{"compound": "hydroxylated monoclinic HfO2(001) with a bridging OH coverage of 7.6 per nm², in which 0.9 OH per nm² have been replaced by F", "system": "1.05 nm² slab cell", "method": "r2SCAN+rVV10", "mean Bader charge (added F bonded to 2 Hf) [e]": -0.77, "mean F-Hf bond length (added F bonded to 2 Hf) [Å]": 2.134}